DFT results

Within r2SCAN+SOC, La2MgSr in Fm-3m is found to have a cell volume per atom of 37 Å3/atom.
Within HSE06, ZnHgCd2Te4 in Cm is found to have a cell volume per atom of 34 Å3/atom.